According to PBEsol, a (112̄0)-oriented hexagonal InAu₂Sb surface [P6̄m2, no. 187] (slab thickness = 6.5 Å) (remark: doubtful) has a density of states within about 0.2 eV of the Fermi energy of 0.521 states/eV per atom. At the N12 level, a (101̄0)-oriented rhombohedral Sc₄AgZn₂Al surface [R3̄m, no. 166] (slab thickness = 6.8 Å) shows a density of states within about 0.2 eV of the Fermi energy of 1.155 states/eV per atom. At the HSE06 level, an ultrathin sheet of rhombohedral V₃CrSe₈ [R3̄m, no. 166] (2 layers thick) (remark: doubtful: the cells may be in different spin or electronic states, so their differences needn't come from the stated change) shows a density of states within about 0.2 eV of the Fermi energy of 0.188 states/eV per atom, a spin polarisation near the Fermi level of 46.40 % and a maximum site-projected spin moment of 2.939 Bohr magnetons. At the LDA level, a (0001)-oriented hexagonal Pd₃Cu surface [P6₃/mmc, no. 194] (slab thickness = 8.9 Å) shows a density of states within about 0.2 eV of the Fermi energy of 1.287 states/eV per atom. According to r²SCAN, the (101) surface of Hf5Fe4Cu [P4/mmm] (12.1 Å film) has a density of states within about 0.2 eV of the Fermi energy of 0.579 states/eV per atom. At the r²SCAN level, a (101̄0)-oriented hexagonal Mg₃La₃PdAu₂ surface [P6̄2m, no. 189] (slab thickness = 13.4 Å) shows a density of states within about 0.2 eV of the Fermi energy of 0.906 states/eV per atom. At the r2SCAN+D3(BJ) level, a (101̄0)-oriented hexagonal Mg₂PdGa₃ surface [P6₃/mmc, no. 194] (slab thickness = 9.0 Å) shows a density of states within about 0.2 eV of the Fermi energy of 0.345 states/eV per atom. According to HSE06, a (010)-oriented orthorhombic ScZr₂Bi surface [Cmcm, no. 63] (slab thickness = 10.4 Å) has a density of states within about 0.2 eV of the Fermi energy of 0.919 states/eV per atom. At the r²SCAN level, a (110)-oriented monoclinic Nb₂Ti₃C₅ surface [C2/m, no. 12] (slab thickness = 8.7 Å) shows a density of states within about 0.2 eV of the Fermi energy of 0.312 states/eV per atom. According to vdW-DF-C09, an ultrathin sheet of monoclinic Hf₂VSnS₈ [P2/m, no. 10] (thickness 1 layer) has a density of states within about 0.2 eV of the Fermi energy of 0.346 states/eV per atom, a spin polarisation near the Fermi level of 98.16 % and a maximum site-projected spin moment of 1.087 Bohr magnetons. According to r2SCAN+SOC, a (0001)-oriented hexagonal Au₂Ga₂Sb surface [P6₃/mmc, no. 194] (slab thickness = 6.4 Å) has a density of states within about 0.2 eV of the Fermi energy of 0.364 states/eV per atom. At the r2SCAN+rVV10 level, the (100) surface of Mn2Ga5 [P4/mbm] (4.3 Å film) shows a density of states within about 0.2 eV of the Fermi energy of 0.510 states/eV per atom and a maximum site-projected spin moment of 3.837 Bohr magnetons. According to HSE06, a (001)-oriented monoclinic Pt₇Ag₅ surface [C2/m, no. 12] (slab thickness = 13.7 Å) has a density of states within about 0.2 eV of the Fermi energy of 0.419 states/eV per atom. At the SCAN+rVV10 level, a (001)-oriented orthorhombic MoCoGe surface [Pnma, no. 62] (slab thickness = 13.9 Å) shows a density of states within about 0.2 eV of the Fermi energy of 0.816 states/eV per atom. At the PBEsol level, a (100)-oriented monoclinic FePd₆Zn₅ surface [C2/m, no. 12] (slab thickness = 19.6 Å) shows a density of states within about 0.2 eV of the Fermi energy of 0.449 states/eV per atom, a spin polarisation near the Fermi level of -37.55 % and a maximum site-projected spin moment of 3.130 Bohr magnetons. At the HSEsol level, the (101) surface of HfV2Ga4 [I4/mmm] (16.0 Å film) shows a density of states within about 0.2 eV of the Fermi energy of 0.347 states/eV per atom. At the r²SCAN level, a (110)-oriented orthorhombic MoPt₃ surface [Pmmm, no. 47] (slab thickness = 4.5 Å) shows a density of states within about 0.2 eV of the Fermi energy of 0.810 states/eV per atom. According to PBEsol, the (001) surface of Fe2IrRh6 [C2/m] (6.4 Å film) has a density of states within about 0.2 eV of the Fermi energy of 1.542 states/eV per atom, a spin polarisation near the Fermi level of -6.82 % and a maximum site-projected spin moment of 2.871 Bohr magnetons. According to PBEsol, Ca2YGa6 [P6/mmm] (remark: doubtful) has a density of states within about 0.2 eV of the Fermi energy of 0.433 states/eV per atom. At the BLYP level, tetragonal FeRhPd [P4/nmm, no. 129] shows a density of states within about 0.2 eV of the Fermi energy of 1.046 states/eV per atom, a spin polarisation near the Fermi level of -1.58 % and a maximum site-projected spin moment of 2.856 Bohr magnetons. At the r2SCAN+D3(BJ) level, the (101̄0) facet of calcium-intercalated graphite (CaC₆) (slab thickness = 5.0 Å) (remark: doubtful) shows a density of states within about 0.2 eV of the Fermi energy of 0.257 states/eV per atom. At the HSE06 level, a (100)-oriented monoclinic Au₈In surface [C2/m, no. 12] (slab thickness = 4.3 Å) (remark: doubtful) shows a density of states within about 0.2 eV of the Fermi energy of 0.224 states/eV per atom. According to HSE06, a (010)-oriented monoclinic HfNb₃C₂N₂ surface [Cm, no. 8] (slab thickness = 4.6 Å) has a density of states within about 0.2 eV of the Fermi energy of 0.501 states/eV per atom. At the HISS level, tetragonal Zn₂In₃ [P4/mbm, no. 127] shows a density of states within about 0.2 eV of the Fermi energy of 0.344 states/eV per atom.